DFT results

1. MnO8P2Sr [P-3]: r2SCAN+U average frequency weighted by the Sr partial VDOS 97 1/cm, average frequency weighted by the Mn partial VDOS 356 1/cm, average frequency weighted by the P partial VDOS 632 1/cm, average frequency weighted by the O partial VDOS 511 1/cm
2. ordered Ba0.5Ca0.5Te [R-3m]: r2SCAN+rVV10 average frequency weighted by the Ba partial VDOS 85 1/cm, average frequency weighted by the Ca partial VDOS 149 1/cm, average frequency weighted by the Te partial VDOS 88 1/cm
3. Fe3GeSn [R-3m]: r2SCAN average frequency weighted by the Fe partial VDOS 192 1/cm, average frequency weighted by the Sn partial VDOS 133 1/cm, average frequency weighted by the Ge partial VDOS 164 1/cm
4. Ca2Nb2O7 [C2/m]: r2SCAN average frequency weighted by the Ca partial VDOS 231 1/cm, average frequency weighted by the Nb partial VDOS 272 1/cm, average frequency weighted by the O partial VDOS 419 1/cm
5. BaH3N3NaO6P3 [C2/m]: r2SCAN average frequency weighted by the Na partial VDOS 168 1/cm, average frequency weighted by the Ba partial VDOS 100 1/cm, average frequency weighted by the P partial VDOS 613 1/cm, average frequency weighted by the O partial VDOS 484 1/cm, average frequency weighted by the N partial VDOS 681 1/cm, average frequency weighted by the H partial VDOS 1664 1/cm
6. Ba2GaPSn [P21/m]: r2SCAN+rVV10 average phonon wavenumber 124 1/cm, Debye temp. (from avg. phonon frequency) 237 K, largest phonon band gap 124 1/cm, zero-point energy 23.0 meV atom⁻¹, c_v at 298 K 0.243 J/(g K)
7. Mg2Ni3O8 [C2/m]: r2SCAN+U average frequency weighted by the Mg partial VDOS 299 1/cm, average frequency weighted by the Ni partial VDOS 378 1/cm, average frequency weighted by the O partial VDOS 503 1/cm
8. Ca2F2Mg5O22Si8 [C2/m]: r2SCAN average frequency weighted by the Ca partial VDOS 214 1/cm, average frequency weighted by the Mg partial VDOS 344 1/cm, average frequency weighted by the Si partial VDOS 598 1/cm, average frequency weighted by the O partial VDOS 527 1/cm, average frequency weighted by the F partial VDOS 299 1/cm
9. BaKMnO4 [Pnma]: r2SCAN+U average frequency weighted by the K partial VDOS 114 1/cm, average frequency weighted by the Ba partial VDOS 101 1/cm, average frequency weighted by the Mn partial VDOS 366 1/cm, average frequency weighted by the O partial VDOS 381 1/cm
10. CoF6In [P-1]: r2SCAN+U average frequency weighted by the Co partial VDOS 283 1/cm, average frequency weighted by the In partial VDOS 176 1/cm, average frequency weighted by the F partial VDOS 291 1/cm
11. BaCdS2 [Pnma]: r2SCAN+rVV10 average frequency weighted by the Ba partial VDOS 89 1/cm, average frequency weighted by the Cd partial VDOS 90 1/cm, average frequency weighted by the S partial VDOS 206 1/cm
12. Ba6Ca2RuIr3O18 [Cm]: r2SCAN average phonon wavenumber 290 1/cm, Debye temp. (from avg. phonon frequency) 557 K, largest phonon band gap 35 1/cm, zero-point energy 54.0 meV atom⁻¹, c_v at 298 K 0.329 J/(g K)
13. Bi4La3Pt3 [I-43d]: r2SCAN+rVV10 average frequency weighted by the La partial VDOS 95 1/cm, average frequency weighted by the Pt partial VDOS 74 1/cm, average frequency weighted by the Bi partial VDOS 82 1/cm
14. Ca4O6Ru [R-3c]: r2SCAN average frequency weighted by the Ca partial VDOS 222 1/cm, average frequency weighted by the Ru partial VDOS 262 1/cm, average frequency weighted by the O partial VDOS 387 1/cm
15. Ba2YMoO6 [P-1]: r2SCAN+U average frequency weighted by the Ba partial VDOS 93 1/cm, average frequency weighted by the Y partial VDOS 207 1/cm, average frequency weighted by the Mo partial VDOS 256 1/cm, average frequency weighted by the O partial VDOS 356 1/cm
16. lenaite (AgFeS2): r2SCAN average frequency weighted by the Ag partial VDOS 70 1/cm, average frequency weighted by the Fe partial VDOS 200 1/cm, average frequency weighted by the S partial VDOS 246 1/cm